DFT results

crystal & space group & case & functional & remark & result \\
\hline
Al3Zr & I4/mmm & Al vacancy, D023 structure & PBEsol & the same calculation in r2SCAN missed its lab check on diffusion in compounds & in-plane migration energy E$_{m}$ (⊥ c) 0.94 eV; activation energy for diffusion in the basal plane (formation + migration), stoichiometric crystal at 300 °C 2.56 eV; diffusion barrier within the basal plane with the lowest metastable state along the pathway as the energy zero 0.84 eV; migration barrier along c 1.14 eV; activation energy for diffusion along c (formation + migration), stoichiometric crystal at 300 °C 2.76 eV \\
Si-terminated IrSi(011) surface with adsorbed I atoms (lattice axes b < a < c) & - & periodic surface cell of 1.57 square nanometres & rev-vdW-DF2 & lies above a mixture of thinner and denser layers in rev-vdW-DF2 & φ (coverage 8.3 nm⁻²) 4.99 eV; q$_{Bader}$ per adsorbate (average, 8.3 nm⁻²) -0.19 e; φ (coverage 8.9 nm⁻²) 4.94 eV; q$_{Bader}$ per adsorbate (average, 8.9 nm⁻²) -0.17 e \\
a-InGaZnO (In:Ga:Zn = 1:2:1) & - & O atom (bonded to 2 In, 1 Ga and 1 Zn at 1.90 to 2.20 Å), quenched, defect-free, sample ID 4 & r2SCAN with semicore states & such values missed their lab check; a learned potential made the glass & ¹⁷O quadrupole coupling C_Q (eQV_zz/h) -1.43 MHz \\
gaseous [ZnCl2]2 & - & - & PBE0-D3(BJ) & - & total dipole moment 0.00 D; highest occupied molecular orbital (HOMO) energy -8.93 eV; computed HOMO-LUMO energy gap 7.01 eV; zero-point correction 14.7 kJ mol⁻¹; standard-state entropy at 298 K 416 J/(mol K); harmonic vibrational frequency of the most intense IR band 434 cm^-1 \\